Computed values

r2SCAN+U predicts that Li$_2$NiO$_2$ (space group Immm, No. 71) has a magnetic moment of 0.00 μB/atom.

rev-vdW-DF2 predicts that SbS$_2$ (space group C2/m, No. 12) has a magnetic moment of 0.00 μB/atom.

r2SCAN+rVV10 gives Mg$_4$TiN$_4$ (space group Cmcm, No. 63) a formation energy of -1.12 eV/atom.

r2SCAN meta-GGA gives LiSc$_3$Te$_4$ (space group I4/mmm, No. 139) a density of 5.32 g/cm³, an energy above competing phases of 46 meV/atom, a cohesive energy of 4.17 eV/atom and a states at Fermi level of 0.53 per eV per atom.

HSE06 hybrid DFT predicts that Rb$_3$SiO$_3$(NH$_2$) (space group P-1, No. 2) has a calculated band gap of 4.87 eV.

HSE06 hybrid DFT predicts that GdSiCl (space group P-3m1, No. 164) has a calculated band gap of 0.00 eV.

r2SCAN meta-GGA predicts that the (11-1) facet of NaTl$_7$Ti$_8$W$_8$O$_{40}$F$_8$ (space group Cm, No. 8) (remark: may be polar) has a surface energy of 0.99 J/m2.

RPBE predicts that the (010) facet of Sc$_4$ZrN$_5$ (space group Immm, No. 71) (remark: on (010), N next to Sc, H to N and Sc) has a barrier to splitting gaseous NH3 in RPBE of 0.29 eV, a barrier to splitting adsorbed NH3 in RPBE of 0.68 eV and a transition-state energy for splitting NH3 in RPBE of 0.291 eV.

the study of a defect (r2SCAN, against HSE06's band edges) gives Cr on Ga's site in GaAlSb2 (space group R3m) a defect's formation energy in mid-gap, under the growth that favours it of 1.42 eV and a defect's formation energy in mid-gap on its cheapest site, under the growth that favours it of 1.42 eV.

r2SCAN+rVV10 gives GaAl$_3$As$_4$ (space group I-42m, No. 121) a density of 4.12 g/cm³, an energy above competing phases of 3 meV/atom and a cohesive energy of 3.88 eV/atom.

r2SCAN meta-GGA predicts that BaRhSb$_2$ (space group Cmcm, No. 63) has a surface energy of the lowest termination of the easiest face of 0.52 J/m² and a work function of the lowest termination of the easiest face of 4.54 eV.

r2SCAN meta-GGA predicts that Fe3Ir (space group Fm-3m) has a largest atomic moment of 3.08 μB, a magnetisation of 2.19 T, a size of the spin polarisation at Fermi level of 19 % and a lead of parallel spins over the best other order of 178 meV per magnetic atom.